ScMoN2 (20-21) surface in P6_3/mmc | r2SCAN meta-GGA | surface energy 1.24 J/m2
Be2BPN4 in I-4, (110) surface | r2SCAN meta-GGA (remark: may be polar) | surface energy 2.85 J/m2
HfSn2 in P6222, (11-21) surface | r2SCAN meta-GGA | surface energy 1.11 J/m2
V48Ga15BC15N in P1, (10-1) surface | r2SCAN meta-GGA | surface energy 2.26 J/m2